Simulation summary

When Li3CeU2Se6 (space group No. 12) is calculated with DFT (r2SCAN), the energy above hull is 16 meV/atom, the cohesive energy is 4.59 eV/atom and the density is 6.17 g/cm³.